First-principles data

| compound | method | remark | adatom jump rate per path on the terrace at 25 °C [s⁻¹] | adatom jump rate per path on the terrace at 100 °C [s⁻¹] | adatom jump rate per path on the terrace at 250 °C [s⁻¹] | adatom jump rate per path on the terrace at 400 °C [s⁻¹] |
|---|---|---|---|---|---|---|
| single Ru atom adsorbed at a close-packed step of Cu(100) | transition-state theory on RPBE with r²SCAN+rVV10's prefactor | the same calculation in r2SCAN+rVV10 missed its lab check on barriers; the adatom is metastable, as it's lower once it enters or rearranges the surface | 0.23 | 110 | 110000 | 5.3e+06 |
| single Cu atom adsorbed at a close-packed step of Rh(100) | transition-state theory on RPBE with PBEsol's prefactor | the same calculation in r2SCAN+rVV10 missed its lab check on barriers | 1800 | 130000 | 1.8e+07 | 2.7e+08 |